Q: What does SevenNet-l3i5 (machine-learned potential) give for ordered Sn0.5Ge0.5Se0.5Te0.5 (space group R3m, #160)?
A: The enthalpy of formation is -0.27 eV/atom.